DFT results

Task: estimate the SevenNet-0 (machine-learned potential) result for Cu3AgBi2O6 (copper silver bismuth oxide) (No. 14).
Answer: θD from elastic constants 221.0 K

Q: What does r2SCAN meta-GGA give for Ca3MgC6 (calcium magnesium carbide) (No. 6)?
A: The θD from elastic constants is 396.9 K.

Q: What does r2SCAN meta-GGA give for ScCo2Ga3 (Cmcm)?
A: The θD from elastic constants is 383.2 K.

Task: estimate the PET-OMat-S (machine-learned potential) result for Ti2SiGe3 (No. 6).
Answer: θD from elastic constants 429.4 K

Q: What does DFT (PBEsol) give for Pd4Te (palladium telluride) (No. 114)?
A: The θD from elastic constants is 221.1 K.

Task: estimate the PET-OMat-S (machine-learned potential) result for intermetallic Y2CoInGa (No. 8).
Answer: θD from elastic constants 221.0 K

Task: estimate the r2SCAN meta-GGA result for V8AlGe2 (vanadium aluminum germanide) (No. 12).
Answer: θD from elastic constants 502.5 K

Task: estimate the DFT (PBEsol) result for Sc2Al3Ge2 (scandium aluminum germanide) (No. 12).
Answer: θD from elastic constants 493.3 K

Q: What does DFT (PBEsol) give for RbNaSe (rubidium sodium selenide) (No. 129)?
A: The θD from elastic constants is 193.2 K.

Q: What does DFT (PBEsol) give for MgBeZnTe3 (magnesium beryllium zinc telluride) (No. 156)?
A: The θD from elastic constants is 224.1 K.

Task: estimate the DFT (PBEsol) result for Li2NbVSe4 (P-6m2).
Answer: θD from elastic constants 379.1 K

Task: estimate the DFT (PBEsol) result for SrAg2S2 (P-3m1).
Answer: θD from elastic constants 258.9 K

Q: What does DFT (PBEsol) give for intermetallic CsNa4LiBi2 (No. 156)?
A: The θD from elastic constants is 126.5 K.

Q: What does SevenNet-0 (machine-learned potential) give for Ta3HfO8 (tantalum hafnium oxide) (No. 47)?
A: The θD from elastic constants is 374.2 K.

Q: What does N12 give for MgHgTe2 (magnesium mercury telluride) (No. 122)?
A: The θD from elastic constants is 155.5 K.

Task: estimate the DFT (PBEsol) result for intermetallic NiAu2Sn4 (No. 12).
Answer: θD from elastic constants 212.3 K

Q: What does PET-OMat-S (machine-learned potential) give for Na4In3RhSe8 (sodium indium rhodium selenide) (No. 166)?
A: The θD from elastic constants is 239.5 K.

Q: What does MACE-MPA-0 (machine-learned potential) give for Sr2Sn3O8 (C2/m)?
A: The θD from elastic constants is 368.2 K.

Q: What does HSE06 hybrid DFT give for intermetallic Mo2RhCo (No. 47)?
A: The θD from elastic constants is 509.2 K.

Task: estimate the PET-MAD-S 1.6 (machine-learned potential) result for LaPd3Sn (Imma).
Answer: θD from elastic constants 212.8 K

Task: estimate the DFT (PBEsol) result for ScIrGa (Pnma).
Answer: θD from elastic constants 245.3 K

Q: What does DFT (PBEsol) give for BaMgBiH (barium magnesium bismuth hydride) (No. 156)?
A: The θD from elastic constants is 220.2 K.

Q: What does DFT (PBEsol) give for SrIn2N2 (strontium indium nitride) (No. 194)?
A: The θD from elastic constants is 384.7 K.

Q: What does PET-OMat-S (machine-learned potential) give for Sr3MnNi2O9 (strontium manganese nickel oxide) (No. 164)?
A: The θD from elastic constants is 442.1 K.